We ran HSE06 + SOC on electrons in Hf2Pt2AlSb [I-42d] and found that its 900 K Seebeck coefficient when doped to 1e+18 carriers per cubic centimeter is -686 μV K⁻¹, its 900 K Seebeck coefficient when doped to 1e+19 carriers per cubic centimeter is -498 μV K⁻¹, its 900 K Seebeck coefficient when doped to 1e+20 carriers per cubic centimeter is -305 μV K⁻¹ and its 900 K Seebeck coefficient when doped to 1e+21 carriers per cubic centimeter is -136 μV K⁻¹. We ran r2SCAN + SOC on negative charge carriers (e⁻) in ordered ZnSe0.8S0.2 [R3m] and found that its 900 K Seebeck coefficient when doped to 1e+18 carriers per cubic centimeter is -393 μV K⁻¹, its 900 K Seebeck coefficient when doped to 1e+19 carriers per cubic centimeter is -205 μV K⁻¹ and its 900 K Seebeck coefficient when doped to 1e+20 carriers per cubic centimeter is -67 μV K⁻¹. We ran HSE06 + SOC on negative charge carriers (e⁻) in Cu4HfTe4 [I-42m] and found that its 900 K Seebeck coefficient when doped to 1e+18 carriers per cubic centimeter is -711 μV K⁻¹, its 900 K Seebeck coefficient when doped to 1e+19 carriers per cubic centimeter is -513 μV K⁻¹, its 900 K Seebeck coefficient when doped to 1e+20 carriers per cubic centimeter is -317 μV K⁻¹ and its 900 K Seebeck coefficient when doped to 1e+21 carriers per cubic centimeter is -136 μV K⁻¹. We ran r2SCAN + SOC on holes in Sr3BN3 [P4/mmm] (remark: The undoped crystal's own electrons and holes change the coefficient by 10 μV/K or more up to 10¹⁸ per cm³ at 900 K, and the second set's often at heavier doping and lower temperature too. Those values hang on the gap, and on giving electrons and holes the same relaxation time. r2SCAN usually makes a gap too narrow. HSE06 gives these bands a gap of 1.30 eV) and found that its 900 K Seebeck coefficient when doped to 1e+18 carriers per cubic centimeter is 351 μV K⁻¹, its 900 K Seebeck coefficient when doped to 1e+19 carriers per cubic centimeter is 488 μV K⁻¹, its 900 K Seebeck coefficient when doped to 1e+20 carriers per cubic centimeter is 296 μV K⁻¹ and its 900 K Seebeck coefficient when doped to 1e+21 carriers per cubic centimeter is 110 μV K⁻¹. We ran HSE06 + SOC on p-type carriers in Mg4P6N12Se [I-43m] and found that its 900 K Seebeck coefficient when doped to 1e+18 carriers per cubic centimeter is 845 μV K⁻¹, its 900 K Seebeck coefficient when doped to 1e+19 carriers per cubic centimeter is 647 μV K⁻¹, its 900 K Seebeck coefficient when doped to 1e+20 carriers per cubic centimeter is 449 μV K⁻¹ and its 900 K Seebeck coefficient when doped to 1e+21 carriers per cubic centimeter is 254 μV K⁻¹. When electrons in La2BiCuS5 [Pnma] is calculated with HSE06 + SOC, the 900 K Seebeck coefficient when doped to 1e+18 carriers per cubic centimeter is -685 μV K⁻¹, the 900 K Seebeck coefficient when doped to 1e+19 carriers per cubic centimeter is -487 μV K⁻¹, the 900 K Seebeck coefficient when doped to 1e+20 carriers per cubic centimeter is -290 μV K⁻¹ and the 900 K Seebeck coefficient when doped to 1e+21 carriers per cubic centimeter is -103 μV K⁻¹. When negative charge carriers (e⁻) in ordered Ba0.75Sr0.25Si2O2N2 [P1] is calculated with HSE06 + SOC, the 900 K Seebeck coefficient when doped to 1e+18 carriers per cubic centimeter is -616 μV K⁻¹, the 900 K Seebeck coefficient when doped to 1e+19 carriers per cubic centimeter is -418 μV K⁻¹, the 900 K Seebeck coefficient when doped to 1e+20 carriers per cubic centimeter is -220 μV K⁻¹ and the 900 K Seebeck coefficient when doped to 1e+21 carriers per cubic centimeter is -66 μV K⁻¹. When electrons in CsCuS4 [P212121] is calculated with HSE06 + SOC, the 900 K Seebeck coefficient when doped to 1e+18 carriers per cubic centimeter is -789 μV K⁻¹, the 900 K Seebeck coefficient when doped to 1e+19 carriers per cubic centimeter is -590 μV K⁻¹, the 900 K Seebeck coefficient when doped to 1e+20 carriers per cubic centimeter is -391 μV K⁻¹ and the 900 K Seebeck coefficient when doped to 1e+21 carriers per cubic centimeter is -189 μV K⁻¹.